Q: What does CCSD(T)//ωB97X-D3(BJ) give for the polar dissociation of an isolated GeFI3 molecule to GeI3⁺ and F⁻ by electron impact (remark: not checked against measurements)?
A: The thermodynamic energy threshold E_thr at 0 K is 9.06 eV.

Q: What does ωB97M-V//ωB97X-D3(BJ) give for the gas-phase dissociation Sn(OtBu)2 → Sn(OtBu) + OtBu (remark: not checked against measurements)?
A: The bond dissociation energy (BDE) at 0 K is 3.57 eV.

Task: estimate the DFT-HSE06 result for fluorine substituting for oxygen in amorphous indium zinc oxide with In:Zn = 2:1 (per-site values, averaged) (remark: a learned potential made the glass; not checked against measurements; the sites that gave a value needn't be typical).
Answer: V_O filling energy per ½F2 (charge 0 vacant, +1 occupied, εF at the CBM, negative if energy is released) -4.69 eV

Q: What does PBE0-D3(BJ)//ωB97X-D3(BJ) give for gaseous CHClI (name: chloroiodomethyl radical)?
A: The first adiabatic ionization energy is 8.05 eV.

Q: What does r2SCAN + spin-orbit coupling + Boltzmann transport with a constant mean free path give for MnP-type zirconium monotelluride (r²SCAN geometry, b < c < a setting) (remark: not checked against measurements)?
A: The transverse orbital magnetoresistance Δρ/ρ at Bλ = 100 T nm (averaged over three axes) is 3.0 %, the transverse orbital magnetoresistance Δρ/ρ at Bλ = 1000 T nm (averaged over three axes) is 92 %, the longitudinal orbital magnetoresistance Δρ/ρ at Bℓ = 100 T nm, averaged over three axes is 0.91 % and the longitudinal orbital magnetoresistance Δρ/ρ at Bℓ = 1000 T nm, averaged over three axes is 20 %.

Q: What does optB88-vdW//rev-vdW-DF2 give for adsorbed cyclo-C(CHC)CHCHCHCH on the (111) surface of iridium (remark: the same calculation in rev-vdW-DF2 missed its lab check)?
A: The ΔEf [CH4(g)/H2(g) reference] is 6.36 eV.

Task: estimate the transition-state theory on r2SCAN+rVV10 result for the reaction Ru(EtCp)2 → C14H17Ru* + H* (by C-H scission, on the surface's metal atoms; Ru(EtCp)2 = bis(ethylcyclopentadienyl)ruthenium) at a full inhibitor layer of hexamethyldisilazane (bound by SiMe3(NHSiMe3) → Si2C6H18N* + ½ H2; 1.7 per nm²) on bare TiN(100) (1.78 nm² cell, gas at 10 Pa) (remark: not checked against measurements; its electronic state is in doubt; with estimated vibrations).
Answer: activation energy for reaction out of the adsorbed state from the Arrhenius equation at 250 °C 2.20 eV, log10 A (s⁻¹), reaction from the adsorbed state, 250 °C 13.5, log10 of the rate constant from the adsorbed state in s⁻¹ at 250 °C -7.7, log10 of the reverse rate constant in s⁻¹ at 250 °C 6.3 and log10 of the reactive uptake coefficient at 250 °C -16.9

Task: estimate the detailed balance with unit sticking on rev-vdW-DF2 result for C2H4 adsorbed on Mo/N-terminated β-Mo2N(001) (remark: this method missed its lab check on binding energies).
Answer: log10 k_des (s⁻¹) at 200 °C 0.1, log10 k_des (s⁻¹) at 300 °C 3.0 and log10 k_des (s⁻¹) at 400 °C 5.0

Task: estimate the r2SCAN on r2SCAN+rVV10 geometries result for one H2O molecule in glassy HfSiO4 (site of lowest insertion energy in one supercell, nearest atom of the unperturbed glass 2.5 Å from its center, tightest contact H–O 1.63 Å) (remark: not checked against measurements; a learned potential made the glass; for the intact gas, which may also react with the glass).
Answer: incorporation energy relative to the isolated gas species (negative if bound) -1.04 eV

Q: What does DFT-r2SCAN give for a vacancy on O's site in ZnInGaO4 (space group R3m) (ordered model, (1 Ga + 3 Zn)-coordinated O site, neutral) (remark: a lower structure may have been missed; this charge state may not be the stable one)?
A: The d(vac–Zn) for the 3 Zn atoms closest to the vacancy is 1.72 Å and the distance of the nearest gallium neighbor from the vacancy center is 2.25 Å.

Q: What does HSE06 + Boltzmann transport with a constant relaxation time give for Cd4Cu7As (space group Pnnm, #58) (geometry optimized at the r²SCAN level, axis convention c < a < b) (remark: the same calculation in r2SCAN missed its lab check on Hall coefficients for a constant mean free path; a component's sign depends on the scattering that is assumed)?
A: The normal Hall coefficient at 295 K (low field along a, negative for n-type conduction) is 0.416 ×10⁻¹⁰ m³/C, the ordinary low-field Hall coefficient RH for B ∥ b at 295 K (negative for electrons) is -0.117 ×10⁻¹⁰ m³/C, the ordinary Hall coefficient R0 in the low-field limit (T = 295 K, H ∥ c, negative for electrons) is -0.702 ×10⁻¹⁰ m³/C and the low-field ordinary Hall constant at 295 K, averaged over field directions (positive if hole-like) is -0.134 ×10⁻¹⁰ m³/C.

Task: estimate the ωB97X-D3(BJ) result for gaseous TaF2Cl3 (name: trichlorodifluorotantalum).
Answer: tantalum–fluorine distance (centre to ligand) 1.876 Å, tantalum–chlorine distance (centre to ligand) 2.270 Å, θ(Cl–Ta–Cl) 120 degrees, angle subtended at Ta by Cl and F 90 degrees and θ(F–Ta–F) 180 degrees

Task: estimate the r2SCAN+rVV10 result for the reaction SiMe2(NMe2)2 → SiC6H18N2(H)* (in which the surface's O-H bond parts, with what it took from the surface in brackets; SiMe2(NMe2)2 = bis(dimethylamino)dimethylsilane) on amorphous Ta2O5 with 4.7 OH per nm² (1.27 nm² cell) (remark: not checked against measurements; one patch of a glass that a learned potential made; the slab has a lower form).
Answer: energy of the adsorbed products relative to the separated reactants -1.58 eV

Task: estimate the r2SCAN+rVV10//rev-vdW-DF2 result for cleavage of adsorbed cyclo[CH(SiCl2)CHCHCHCH] into adsorbed cyclopentadienyl and adsorbed SiCl2 on the mixed Co/Si-terminated CoSi2(110) surface (remark: the same calculation in rev-vdW-DF2 missed its lab check; the saddle has no imaginary mode on a rigid slab).
Answer: activation energy from the adsorbed reactant 0.84 eV

Q: What does harmonic transition-state theory on RPBE//rev-vdW-DF2 give for the elementary step CHCH2CHC* + * → CCH2CHC* + H* on Ru(0001)?
A: The log10(kf/s⁻¹) at 200 °C is 11.5, the log10(kf/s⁻¹) at 300 °C is 11.8, the log10(kf/s⁻¹) at 400 °C is 12.1 and the log10(k_rev/s⁻¹) at 300 °C, per site at unit coverages is 7.6.

Task: estimate the DFT-HSE06 result for C on As's site in zinc-blende InAs (space group F-43m).
Answer: shortest C–In separation, defect charge -1 2.25 Å and C dopant offset from the lattice site at q = -1 0.01 Å

Q: What does DFT-PBEsol give for CuMg2 (space group Fddd, #70) (axes labelled so that c > b > a) (remark: not checked against measurements)?
A: The total Fermi surface area, summed over both spins is 23.2 Å⁻², the mean Fermi velocity vF is 9.23 ×10⁵ m/s and the N(EF) is 0.296 states/(eV atom).

Q: What does RPBE//r2SCAN+rVV10 give for the reaction H* + H* → H2(g) (recombinative desorption) at the two atoms of one dimer (Ge-H and Ge-H) on otherwise clean Si(001)-2×1, with its top three layers of Ge (surface cell area 2.36 nm²) (remark: not checked against measurements; other bonds change too; the surface rearranged as it relaxed)?
A: The energy change of reaction, final state = separated products is 0.64 eV, the energy change of reaction up to the adsorbed products is 0.68 eV and the E_des of the gaseous product is -0.04 eV.

Task: estimate the r2SCAN+rVV10 result for the etch step (*N)Si(OH)3 + H2O(g) → *NH + Si(OH)4(g) (H2O breaking the last Si-N back bond; once the site has reacted with 2 H2O) on a-Si3N4 surface at coverages of 4.3 nm⁻² for NH2 and 4.3 nm⁻² for NH (initial coordination shell of the reacting Si: 3 O at 1.62, 1.64 and 1.64 Å plus 1 N at 1.75 Å, scissile bond 1.75 Å, supercell area 1.16 nm²) (remark: its edge-sharing tetrahedra may be unusually reactive; one patch of a glass that a learned potential made; one site of one small amorphous model; the surface is metastable, as it has a lower form).
Answer: new N-H bond length in the product 1.02 Å

Task: estimate the r2SCAN-D4//ωB97X-D3(BJ) result for the gas-phase dissociative ionization e⁻ + GeMe3(CF3) → GeMe2(CF3)⁺ + CH3 + 2 e⁻ (remark: not checked against measurements).
Answer: thermodynamic energy threshold E_thr at 0 K 10.50 eV

Task: estimate the HISS result for a substitutional Sn impurity neighboring the H interstitial (Sn(Ge)–H(i)) in diamond-cubic germanium (space group Fd-3m, #227) (overall spin moment 1 μB when the defect charge is 0, 0 μB when it is -1) (remark: one charge is never the lowest (negative U); such values missed their lab check).
Answer: vertical optical emission energy, conduction band to defect, charge 0 before capture 0.53 eV, vertical photoionization energy for electron emission from charge state -1 0.79 eV, vertical optical emission energy, defect to valence band, charge -1 before capture 0.27 eV and vertical valence-band-to-defect transition energy, initial charge 0 0.53 eV

Task: estimate the ωB97M-V//ωB97X-D3(BJ) result for MoF3Cl3⁺ → MoF2Cl3⁺ + F (gas phase) (remark: not checked against measurements).
Answer: D(0 K) 1.69 eV

Q: What does CCSD(T)//ωB97X-D3(BJ) give for the gas-phase ligand exchange TiCpCl3 + AlH3 → TiHCpCl2 + AlH2Cl (remark: not checked against measurements; its basis overbinds saddles with such heavy atoms, so the barrier is probably too low)?
A: The enthalpy of the singlet transition state for step 2 of 2 relative to the separated reactants at 298 K is -74.3 kJ mol⁻¹.

Q: What does r2SCAN + a Boltzmann size-effect model give for AlMgSi (space group Pnma, #62) ((100) surface orientation, [010] transport direction, no grain boundaries, purely diffuse surface scattering) (remark: not checked against measurements; its bulk resistivity comes from a calculation that missed its lab check)?
A: The 295 K resistivity of a 5 nm-thick film is 12.6 μΩ cm, the 295 K resistivity of a 10 nm-thick film is 10.5 μΩ cm and the 295 K resistivity of a 20 nm-thick film is 9.32 μΩ cm.

Task: estimate the PBE0-D3(BJ)/SMD//B3LYP-D4 result for the aqueous cleavage of the Si-C bond of Si(OH)3-CH2NH2 (a cluster model of a low-k film, as made or after a plasma) by acid hydrolysis with H3O⁺ (explicit solvation by 3 further H2O, 1 mol dm⁻³ etchant, associative mechanism as an alternative to the lowest route found) (remark: this method missed its lab check).
Answer: largest free energy barrier at 25 °C measured from the reactants or any preceding minimum 162.8 kJ mol⁻¹

Q: What does ωB97M-V/SMD//B3LYP-D4 with no outer waters give for the neutral complex [MoO2(C6H5O3)(OH)(H2O)] in water (distorted octahedral, singlet, ligand bound by 1 carbonyl O and 1 phenolic O; ligand, in any protonation state: maltolate)?
A: The E_HOMO is -8.900 eV, the LUMO energy level (E_LUMO, potentially a diffuse state) is 0.078 eV, the continuum solvation energy is -118.4 kJ mol⁻¹ and the molecular electric dipole moment is 16.31 D.

Task: estimate the HSE06 on r2SCAN geometries result for an In atom (neighbours O at 2.08, 2.11, 2.13, 2.21 and 2.22 Å; H at 2.08 Å; nearest metal Zn at 3.09 Å; 2.08 Å from the defect) at interstitial H (charge 0; as H on metal; nearest metals Zn at 1.9 Å, In at 2.1 Å, In at 2.4 Å, Zn at 2.8 Å and In at 3.3 Å) in amorphous multicomponent oxide with In, Ga and Zn cations in a mole ratio of 3:1:2 (remark: a learned potential made the glass; the structure isn't a minimum in HSE06; this form is never the stable one in HSE06).
Answer: atomic s spin population ρs in the PAW sphere -0.012 electrons, on-site p spin magnetisation within the PAW radius -0.008 electrons and local d spin magnetization in the PAW sphere 0.011 electrons

Q: What does RPBE on r2SCAN geometries give for Cu at an Ta site in a-Ru50Ta50 (mean across local environments, one per site) (remark: the same calculation in r2SCAN missed its lab check; a learned potential made the glass; only 2 sites gave a value; sites were chosen for an easy hop of the host's atom)?
A: The activation energy offset from tantalum self-diffusion by vacancy hopping (migration energy difference minus vacancy binding energy) is -0.29 eV.

Q: What does transition-state theory on HSE06-D3(BJ)//r2SCAN+rVV10 give for the reaction SiMe2(NMe2)2 → SiMe2(NMe2)* + NMe2* (SiMe2(NMe2)2 = bis(dimethylamino)dimethylsilane) on amorphous Al2O3 with 7.2 OH per nm² (1.11 nm² cell, gas at 10 Pa) (remark: r2SCAN+rVV10 missed its lab check on sticking probabilities; a product has no bond to the surface, and might desorb; one patch of a glass that a learned potential made; other bonds change too; the product can fall back, so it assumes a further step that takes 1 s; the saddle covers only part of the step; the slab has a lower form; with estimated vibrations)?
A: The log10 of the site-normalized net reaction rate in s⁻¹ at 150 °C, with competing channels neglected is -10.2, the log10 of the site-normalized net reaction rate in s⁻¹ at 250 °C, with competing channels neglected is -9.3, the log10 of the site-normalized net reaction rate in s⁻¹ at 350 °C, with competing channels neglected is -8.7 and the log10 of the site-normalized net reaction rate in s⁻¹ at 450 °C, with competing channels neglected is -8.3.

Task: estimate the scalar-relativistic MP2 result for an isolated pair of neutral Co and Sr atoms (lowest electronic state found, relative to the separate atoms) (remark: not checked against measurements).
Answer: interatomic potential energy U(r) at r = 0.35 Å 4569.0 eV, interatomic potential energy U(r) at r = 0.4 Å 3162.2 eV, interatomic potential energy U(r) at r = 0.45 Å 2272.8 eV, interatomic potential energy U(r) at r = 0.5 Å 1661.4 eV, interatomic potential energy U(r) at r = 0.6 Å 932.3 eV and interatomic potential energy U(r) at r = 0.7 Å 535.9 eV

Q: What does PBEsol ΔSCF on r2SCAN+rVV10 geometries give for a surface Si atom (bonded to 3 Si, and to C of the adsorbate; 1.5 Å below the adsorbate-free surface's top heavy atom) beside reacted AlMe3 (split into C2H6AlF (with F from the slab, on F) and CH3 (on Si)) on F-covered Si(100)-p(2×1) with all dimers doubly occupied (one F per dimer Si) (adsorbed at a surface density of 0.85 × 10¹⁴ per cm²) (remark: its lab check passed, but had no case like this; other products may be lower)?
A: The EB(Si 2p3/2) (adsorbate-free surface E_vac = 0, calibrated to one experimental line) is 105.75 eV and the Si 2p3/2 BE shift from the substrate signal is 0.12 eV.

Task: estimate the optB88-vdW//rev-vdW-DF2 result for adsorbed HF on Si-terminated Mo5Si3(110) (remark: the same calculation in rev-vdW-DF2 missed its lab check on binding energies).
Answer: ΔG_ads (harmonic approximation, 200 °C, 10 Pa) 0.69 eV, ΔG_ads (harmonic approximation, 300 °C, 10 Pa) 0.87 eV and ΔG_ads (harmonic approximation, 400 °C, 10 Pa) 1.05 eV